formula & symmetry & case & method & remark & result & experiment \\
\hline
Mg2HfRh & P4/nmm & - & DFT-PBEsol & - & volume 18.8 Å³ per atom & - \\
Ca2La7In3N3(130) surface & Cmmm & - & DFT-PBE & - & surface energy γ 0.78 J/m2 & - \\
TiGeSe & P4/nmm & - & r2SCAN+rVV10 & - & formation enthalpy -0.90 eV/atom & - \\
HO–Si(O)–O–Si–NH2 dimer on a surface strained by −1% & - & - & Quantum ESPRESSO (PBE, equivalent core) & - & N 1s CLS 0.11 eV; shift in 2p binding energy of the Si atom on the left 2.34 eV & - \\
ordered K0.5Na2.5P & Immm & - & hybrid DFT (HSE06) & - & calculated band gap 0.49 eV & - \\
Hf(HPO3)2 & P2_1/c & - & DFT (r2SCAN) & - & r2SCAN electronic dielectric constant 2.54 & - \\
vacancy-ordered double perovskite Cs2TeBr6 & Fm-3m & - & DFT (r2SCAN) & - & m_h* along the heaviest direction 1.81 m₀; vertical energy spacing from the valence band edge to the next band below 0.81 eV; closest approach in energy of the next band to the lowest conduction band in the vicinity of the CBM 1.02 eV; minimum splitting between the top two valence bands near the VBM 0.41 eV; abs(E_c↑ − E_c↓) 0.00 eV; depth of the highest opposite-spin valence state below the valence band maximum 0.00 eV & - \\
NiAuSb2 & P-3m1 & - & DFT (r2SCAN) & - & magnetization M 0.00 Bohr magnetons per atom & - \\
TaWB2 & Amm2 & - & DFT (r2SCAN) & - & volume 10.8 Å³ per atom & - \\
sodium tetrasilicate (Na2Si4O9) & P1 & - & DFT (r2SCAN) & - & D_calc 2.38 g/cc; energy above the convex hull of competing phases 40 meV/atom; energy of cohesion 5.90 eV/atom & Na2Si4O9 (ertixiite, cubic): density 2.35 g/cm³ \\
Lu2Co & I4/mcm & - & DFT (r2SCAN) & - & calculated band gap 0.00 eV & - \\
SiO2: α-quartz with 1 B added, and 1 O and 1 Si removed, in charge state −1, structure c30c66 & - & - & DFT (r2SCAN) & - & energy relative to the starting structure -1.12 eV & - \\
Pd2PtSn3 & P6_3/mcm & - & DFT (r2SCAN) & - & D_calc 10.48 g/cc; energy above the convex hull of competing phases 7 meV/atom; energy of cohesion 4.47 eV/atom; Fermi-level density of states 0.36 per eV per atom & - \\
TiVRe2(111) surface & Fm-3m & - & r2SCAN+rVV10 & - & surface energy γ 3.89 J/m2 & - \\
Ti2Fe3OsSi2(01-18) surface & R3m & no spin & DFT (r2SCAN) & may be polar & surface energy γ 2.91 J/m2 & - \\
Ag/GaP(110) & - & - & DFT-PBEsol & - & log10 DOS at mid-gap 14.41 per eV and cm²; W_sep 1.63 J/m2 & - \\
ZrTcP & P-62m & - & DFT-PBEsol & - & volume 15.1 Å³ per atom & - \\
U2O2TeS & P4mm & - & DFT (r2SCAN) & the magnetic order is undecided & magnetization M 0.67 Bohr magnetons per atom & - \\
SnGeO4 & P21/c & - & hybrid DFT (HSE06) & - & calculated band gap 3.13 eV & - \\
deuterium dissolved in a dilute Ir–Ru alloy (220 ppm Ru) at 530 °C & - & - & DFT-PBE & - & hopping barrier 0.414 eV; trap binding energy (E_B) 0.0864 eV & - \\
(P, S)-codoped ZnTe (10^18.9 and 10^17.5 cm⁻³, respectively) grown at 900 °C and an anion share of 0.5 & - & - & VASP (PBEsol with hybrid band edges) & in holes, at the solubility limit & log10 of the doping limit in cm⁻³ 18.92 & - \\
CsCl-type LuMg & - & - & DFT (r2SCAN) & - & magnetization M 0.00 Bohr magnetons per atom & - \\
Al & Fm-3m & - & DFT-PBE & - & magnetization M 0.00 Bohr magnetons per atom & - \\
Si: silicon with 3 H added and 1 Si removed, in charge state +1, structure dc8f0a & - & - & our DFT code (PBEsol) & - & energy relative to the starting structure -1.31 eV & - \\
GdGaGe & P-6m2 & - & DFT (r2SCAN) & - & formation enthalpy -0.69 eV/atom & - \\
NaCl-type strontium selenide & - & - & hybrid DFT (HSE06) & - & calculated band gap 3.10 eV & band gap 3.81 eV (NaCl type, single crystal, 2 K, indirect, X conduction band to Gamma valence band) \\
AlB2-type MgB2 & P6/mmm & (0001) surface & DFT (r2SCAN) & - & work function φ 3.61 eV & - \\
La2MnRuGa2 & P-4m2 & - & DFT (r2SCAN) & - & D_calc 6.98 g/cc; energy of cohesion 4.34 eV/atom; Fermi-level density of states 0.466 per eV per atom & - \\
Ba2LaTaO6 & P2_1/c & - & DFT (r2SCAN) & - & volume 16.2 Å³ per atom & - \\
ThIrSi3(100) surface & I4mm & - & r2SCAN+rVV10 & - & work function φ 4.09 eV & - \\
BCl3 at a process temperature of 100 °C & - & - & PySCF (B3LYP, small basis) & - & energy of reaction on the oxide -0.56 eV; log10 of the selectivity toward oxide -3.69; log10 hole-coating exposure (Pa·s) 3.62; log10 of the fractional coverage θ on the less reactive surface -3.20 & - \\
Rb2LiVO4 & Cmc2_1 & - & DFT (r2SCAN) & - & magnetization M 0.00 Bohr magnetons per atom & - \\